DFT results

amorphous InGaZnO4 of low density (5.24 g/cm³), Ga atom (with a share of the trapped electrons; neighbours O at 1.84, 1.87 and 1.99 Å; nearest metal Ga at 2.57 Å; 1.45 Å from the defect) at an O vacancy (charge 0; the missing O was bonded to 2 Ga and 1 Zn; nearest metals Ga at 1.4 Å, Ga at 1.6 Å, Zn at 2.2 Å, Ga at 3.3 Å and In at 3.3 Å) / r2SCAN (remark: a learned potential made the glass) / number of s electrons gained within the atom's sphere on introducing the defect: 0.07